DFT results

With HSE06 on r2SCAN geometries, we obtain for an In atom (bonded to 5 O; 3.55 Å from the defect) at interstitial H (charge +1; as a hydroxyl; nearest metals In at 2.6 Å, In at 2.6 Å, In at 2.7 Å, In at 2.8 Å and Zn at 3.5 Å) in amorphous In-Ga-Zn oxide (In:Ga:Zn = 5:1:6) (remark: such values missed their lab check, which had only other elements; a learned potential made the glass; includes a lasting rearrangement of the glass) a C_Q(¹¹⁵In) of 243 MHz. With HSE06 on r2SCAN geometries, we obtain for an In atom (bonded to 5 O; 3.29 Å from the defect) at an O vacancy holding one H (charge -1; as H on metal; the missing O was bonded to 2 In, 1 Ga and 1 Zn; nearest metals In at 1.8 Å, In at 1.9 Å, In at 2.7 Å, In at 3.3 Å and Ga at 3.6 Å) in a-InGaZnO (In:Ga:Zn = 5:1:3) (remark: such values missed their lab check, which had only other elements; a learned potential made the glass; it may ionize in a larger cell; metals trap two of the electrons, and in HSE06 such forms are almost never as stable as charge +1) a C_Q(¹¹⁵In) of -218 MHz. With HSE06 on r2SCAN geometries, we obtain for an In atom (bonded to 5 O and 1 H; to 6 O without the defect; 2.26 Å from the defect) at an O vacancy holding two H (charge +2; as one H on metal and a hydroxyl; the missing O was bonded to 2 In and 1 Ga; nearest metals Ga at 1.9 Å, In at 2.3 Å, In at 2.3 Å, Ga at 3.6 Å and In at 3.7 Å) in a-InGaO (In:Ga = 1:1) (remark: such values missed their lab check, which had only other elements; a learned potential made the glass) a C_Q(¹¹⁵In) of -112 MHz. Calculations on an In atom (bonded to 6 O; 2.91 Å from the defect) at interstitial H (charge +1; as a hydroxyl; nearest metals Zn at 2.3 Å, Zn at 2.4 Å, Zn at 2.8 Å, In at 2.9 Å and Zn at 2.9 Å) in a-InGaZnO (In:Ga:Zn = 4:2:3) with HSE06 on r2SCAN geometries (remark: such values missed their lab check, which had only other elements; a learned potential made the glass) yield a C_Q(¹¹⁵In) of -274 MHz. Calculations on an In atom (bonded to 5 O and 1 H; to 6 O without the defect; 2.17 Å from the defect) at an O vacancy holding one H (charge +1; as H on metal; the missing O was bonded to 3 In; nearest metals In at 2.0 Å, In at 2.1 Å, In at 2.2 Å, In at 3.7 Å and In at 3.7 Å) in a-InGaO (In:Ga = 3:1) with LAK on r2SCAN geometries (remark: such values missed their lab check, which had only other elements; a learned potential made the glass) yield a C_Q(¹¹⁵In) of -150 MHz. With LAK on r2SCAN geometries, we obtain for an In atom (bonded to 5 O at 2.08 to 2.24 Å) in a-InGaZnO (In:Ga:Zn = 2:1:1) (pristine, quenched model 4) (remark: such values missed their lab check, which had only other elements; a learned potential made the glass) a C_Q(¹¹⁵In) of 351 MHz. With LAK on r2SCAN geometries, we obtain for an In atom (bonded to 6 O; 3.07 Å from the defect) at interstitial H (charge +1; as a hydroxyl; nearest metals In at 2.6 Å, Zn at 2.7 Å, In at 2.8 Å, Ga at 3.0 Å and In at 3.1 Å) in low-density a-InGaZnO₄ (ρ = 5.53 g/cm³) (remark: such values missed their lab check, which had only other elements; a learned potential made the glass) a C_Q(¹¹⁵In) of -150 MHz. With HSE06 on r2SCAN geometries, we obtain for an In atom (bonded to 5 O at 2.12 to 2.18 Å) in amorphous In-Ga-Zn oxide (In:Ga:Zn = 3:1:2) (defect-free, quenched sample 7) (remark: such values missed their lab check, which had only other elements; a learned potential made the glass) a C_Q(¹¹⁵In) of 181 MHz. Calculations on an In atom (neighbours O at 2.07, 2.14, 2.16, 2.17 and 2.22 Å; nearest metal Zn at 2.86 Å; 2.66 Å from the defect) at interstitial H (charge +1; as a hydroxyl; nearest metals Zn at 2.4 Å, Zn at 2.6 Å, Zn at 2.6 Å, In at 2.7 Å and In at 2.8 Å) in a-InZnO (In:Zn = 1:2) with LAK on r2SCAN geometries (remark: such values missed their lab check, which had only other elements; a learned potential made the glass) yield a C_Q(¹¹⁵In) of 158 MHz and a η (EFG) of 0.72. Calculations on an In atom (bonded to 5 O; 3.99 Å from the defect) at an O vacancy holding one H (charge -1; as H on metal; the missing O was bonded to 3 In and 1 Zn; nearest metals Zn at 1.8 Å, In at 1.8 Å, In at 2.2 Å, Zn at 2.9 Å and In at 3.2 Å) in a-InZnO (In:Zn = 2:1) with LAK on r2SCAN geometries (remark: such values missed their lab check, which had only other elements; a learned potential made the glass; it may ionize in a larger cell; metals trap two of the electrons, and in HSE06 such forms are almost never as stable as charge +1) yield a C_Q(¹¹⁵In) of -147 MHz. Calculations on an In atom (bonded to 4 O; to 5 O without the defect; 2.22 Å from the defect) at an O vacancy (charge 0; the missing O was bonded to 1 In, 1 Ga and 1 Zn; nearest metals Ga at 1.5 Å, Zn at 1.6 Å, In at 2.2 Å, Zn at 3.3 Å and Zn at 3.4 Å) in a-InGaZnO (In:Ga:Zn = 2:1:2) with HSE06 on r2SCAN geometries (remark: such values missed their lab check, which had only other elements; a learned potential made the glass) yield a C_Q(¹¹⁵In) of 231 MHz. Calculations on an In atom (bonded to 5 O; 3.98 Å from the defect) at interstitial H (charge -1; as H on metal; nearest metals In at 2.0 Å, In at 2.1 Å, Zn at 2.4 Å, Zn at 2.6 Å and Zn at 2.7 Å) in a-InZnO (In:Zn = 1:3) with HSE06 on r2SCAN geometries (remark: such values missed their lab check, which had only other elements; a learned potential made the glass; usually not the lowest form at this charge) yield a C_Q(¹¹⁵In) of -307 MHz.